With r2SCAN, at 300 K with vibrations, we obtain for Mg₃Ni₂AuH₃ (No. 47) a phonon-corrected volume V at 300 K from the r2SCAN meta-GGA of 11.25 Å3/atom.